First-principles data

rock-salt MgS, carriers: holes by PBEsol, with HSE06's band energies → hole mobility from full matrix elements, along the best axis 18 cm²/(V s), weighted hole mobility, the mobility times the density-of-states mass to the power 3/2 55 cm²/(V s), momentum relaxation time of holes 12 fs, size of the Seebeck coefficient with 10¹⁸ holes per cm³, by that model 550 μV/K, acoustic phonons' share of the holes' resistance, to the nearest 5% 15 %, holes' density-of-states mass on HSE06's bands 2.12 mₑ
monoclinic Al<sub>5</sub>As<sub>3</sub>Se<sub>3</sub> (space group Cm), carriers: holes by PBEsol, with HSE06's band energies (remark: not converged) → hole mobility from full matrix elements, along the best axis 24 cm²/(V s)
MgIn2S4 (space group Imma), carriers: holes by PBEsol, with HSE06's band energies (remark: not converged) → hole mobility from full matrix elements, along the best axis 4 cm²/(V s), momentum relaxation time of holes 4 fs